Computed values

We ran DFT-r2SCAN on I3La3Pb (I4132) and found that its bulk modulus is 27 GPa. We ran DFT-r2SCAN on a (100)-oriented Al2NTa3 surface (P4132) and found that its surface energy is 2.60 J/m2. When a (001)-oriented AlAu3N20O56 surface (P-1) is calculated with r²SCAN+rVV10, the surface energy is 0.24 J/m2. When a (110)-oriented CeIrSi surface (P213) is calculated with DFT-r2SCAN, the surface energy is 1.45 J/m2. When L12 Pt3Sc is calculated with DFT-PBEsol, the mean energy of a set of vacancies is 2.06 eV. When B2Fe2Y (I4/mmm) is calculated with DFT-r2SCAN, the volume is 11.9 Å³/atom. We ran DFT-r2SCAN on Sr16ErSc15O40 (Cm) and found that its volume is 14.6 Å³/atom. When interstitial Cu in YAl2N3 (Cmc21) is calculated with the study of a defect (r²SCAN, against HSE06's band edges), the defect's formation energy in mid-gap, under the growth that favours it is 3.17 eV and the interstitial's formation energy in mid-gap, from its element is 3.17 eV. When GaPt3Sc4 (R3m) is calculated with DFT-r2SCAN, the volume is 17.9 Å³/atom. We ran DFT-r2SCAN on a (110)-oriented full-Heusler Co2GeMn surface and found that its adsorption energy of O by r2SCAN is -0.84 eV. We ran r²SCAN+rVV10 on chalcopyrite BCuSe2 (I-42d) and found that its surface energy of the lowest termination of (001) is 0.569 J/m². We ran DFT-r2SCAN on a (112)-oriented Al2WZn surface (I4/mmm) (slab: large) and found that its adsorption energy of N by r2SCAN is -1.65 eV. We ran r²SCAN+rVV10 on a (101)-oriented Cs2F5Pr surface (Pnma) (remark: 4f levels left out) and found that its semilocal electron affinity is -0.24 eV and its semilocal ionisation energy is 7.08 eV. We ran DFT-r2SCAN on PdGe (P4/nmm) and found that its energy of the cheapest swap of two unlike atoms is 1.60 eV. We ran r²SCAN+rVV10 on CoGa5Ti (P4/mmm) and found that its formation energy is -0.34 eV/atom. We ran r²SCAN+rVV10 on MnFeCo6 (Amm2) and found that its largest atomic moment is 3.36 μB, its magnetisation is 2.30 T, its size of the spin polarisation at Fermi level is 61 % and its lead of parallel spins over the best other order is 144 meV per magnetic atom.